DFT results

crystal & space group & case & method & remark & vertical emission energy if radiative (hole capture at charge -2) [eV] & vertical photoionization energy (hole release from charge -1) [eV] \\
\hline
monoclinic HfO2 & P21/c & Ag on Hf's site, net spin 0 μB at charge -1 and 1 μB at charge -2 & r2SCAN & the host also self-traps holes; such energies were too low in their lab check & 0.61 & 2.65 \\